Simulation summary

gaseous ReCl3 (name: rhenium trichloride) was studied in B2GP-PLYP-D3(BJ)//ωB97X-D3(BJ) (remark: not checked against measurements; a ground state's spin is unsure; the ion may have a lower form), where its EA_ad equals 2.38 eV and its vertical detachment energy (VDE) of the anion equals 2.99 eV.
gaseous SiH2(Me-amd) (name: (N,N'-dimethylacetamidinato)dihydridosilicon) was studied in ωB97M-V//ωB97X-D3(BJ) (remark: not checked against measurements), where its EA_ad equals 1.60 eV.
Within ωB97M-V//ωB97X-D3(BJ), gaseous La (name: lanthanum atom) (remark: not checked against measurements; an atom's spin-orbit lowering may be too small) is found to have an EA_ad of 0.22 eV.
Within PBE0-D3(BJ)//ωB97X-D3(BJ), gaseous SeMe(iPr) (name: isopropyl(methyl)selenium) (remark: not checked against measurements; the ion is at best metastable) is found to have an adiabatic electron affinity (anion is a weakly bound complex of fragments) of -0.51 eV and a VDE of the anionic complex of weakly interacting fragments of 1.82 eV.
Within ωB97M-V//ωB97X-D3(BJ), gaseous SiMe(OiPr) (name: isopropoxo(methyl)silicon) (remark: not checked against measurements) is found to have an EA_ad of 0.00 eV.
Within ωB97M-V//ωB97X-D3(BJ), gaseous AlH2(NEtMe) (name: (ethylmethylamido)dihydridoaluminium) (remark: not checked against measurements; the ion is at best metastable) is found to have an EA_ad of -0.15 eV and a vertical detachment energy (VDE) of the anion of 0.50 eV.
gaseous HfCp2Me (name: bis(cyclopentadienyl)(methyl)hafnium) was studied in ωB97M-V//ωB97X-D3(BJ) (remark: not checked against measurements; more diffuse functions might bind the anion more), where its EA_ad equals 0.09 eV and its vertical detachment energy (VDE) of the anion equals 0.16 eV.
gaseous TiEtCl (name: chloro(ethyl)titanium) was studied in PBE0-D3(BJ)//ωB97X-D3(BJ) (remark: not checked against measurements; a ground state's spin is unsure), where its adiabatic electron affinity (AEA) for forming the rearranged anion equals 0.72 eV and its vertical detachment energy (VDE) of the structurally rearranged anion equals 0.98 eV.
gaseous NEt2 (name: diethylaminyl radical) was studied in ωB97M-V//ωB97X-D3(BJ), where its EA_ad equals 0.66 eV.
Within B2GP-PLYP-D3(BJ)//ωB97X-D3(BJ), gaseous Hf(MeCp)Me(OMe) (name: methoxo(methyl)(methylcyclopentadienyl)hafnium) (remark: not checked against measurements; more diffuse functions might bind the anion more) is found to have an EA_ad of 0.24 eV and a vertical detachment energy (VDE) of the anion of 0.28 eV.
Within B2GP-PLYP-D3(BJ)//ωB97X-D3(BJ), gaseous LiCl (name: lithium chloride) is found to have an EA_ad of 0.59 eV.
Within CCSD(T)//ωB97X-D3(BJ), gaseous BMe2(NH3) (name: amminedimethylboron) (remark: not checked against measurements; the ion is at best metastable; a dipole-bound anion wouldn't show in this basis) is found to have an adiabatic electron affinity (anion is a weakly bound complex of fragments) of -0.38 eV.
Within CCSD(T)//ωB97X-D3(BJ), gaseous ReH3 (name: rhenium trihydride) (remark: not checked against measurements; a ground state's spin is unsure; the ion may have a lower form) is found to have an EA_ad of 1.36 eV.
gaseous GaH2(NHMe) (name: dihydrido(methylamido)gallium) was studied in B2GP-PLYP-D3(BJ)//ωB97X-D3(BJ) (remark: not checked against measurements; the ion is at best metastable), where its EA_ad equals -0.20 eV and its vertical detachment energy (VDE) of the anion equals 0.56 eV.
gaseous Cr(CO)6 (name: hexacarbonylchromium) was studied in r2SCAN-D4//ωB97X-D3(BJ) (remark: not checked against measurements), where its EA_ad equals 0.81 eV and its vertical detachment energy (VDE) of the anion equals 1.96 eV.
gaseous WI (name: tungsten monoiodide) was studied in PBE0-D3(BJ)//ωB97X-D3(BJ) (remark: not checked against measurements; includes a large, rough spin-orbit shift; a ground state's spin is unsure), where its EA_ad equals 1.47 eV.
Within ωB97M-V//ωB97X-D3(BJ), gaseous GeCl2(NC4H8) (name: dichloro(pyrrolidino)germanium) (remark: not checked against measurements) is found to have an EA_ad of 3.11 eV.
gaseous nPrSH (name: 1-propanethiol) was studied in B2GP-PLYP-D3(BJ)//ωB97X-D3(BJ) (remark: not checked against measurements; the ion is at best metastable), where its adiabatic electron affinity (anion is a weakly bound complex of fragments) equals -0.66 eV and its VDE of the anionic complex of weakly interacting fragments equals 2.35 eV.
gaseous Mo(EtCp)H2 (name: (ethylcyclopentadienyl)dihydridomolybdenum) was studied in ωB97M-V//ωB97X-D3(BJ) (remark: not checked against measurements; a ground state's spin is unsure), where its EA_ad equals 1.07 eV and its vertical detachment energy (VDE) of the anion equals 1.24 eV.
Within PBE0-D3(BJ)//ωB97X-D3(BJ), gaseous AlMeI2 (name: diiodo(methyl)aluminium) (remark: not checked against measurements) is found to have an EA_ad of 1.29 eV and a vertical detachment energy (VDE) of the anion of 2.22 eV.
Within CCSD(T)//ωB97X-D3(BJ), gaseous GaI (name: gallium monoiodide) (remark: not checked against measurements) is found to have an EA_ad of 0.50 eV.
gaseous HfCl(NH2)3 (name: triamidochlorohafnium) was studied in B2GP-PLYP-D3(BJ)//ωB97X-D3(BJ) (remark: not checked against measurements; the ion is at best metastable; a dipole-bound anion wouldn't show in this basis), where its EA_ad equals -0.36 eV.
Within PBE0-D3(BJ)//ωB97X-D3(BJ), gaseous C3F3 (name: trifluoropropargyl radical) (remark: this method's mean absolute error is over its lab check's limit) is found to have an EA_ad of 1.87 eV.
gaseous Co(allyl) (name: (allyl)cobalt) was studied in CCSD(T)//ωB97X-D3(BJ) (remark: not checked against measurements; a ground state's spin is unsure), where its EA_ad equals 0.78 eV and its vertical detachment energy (VDE) of the anion equals 0.94 eV.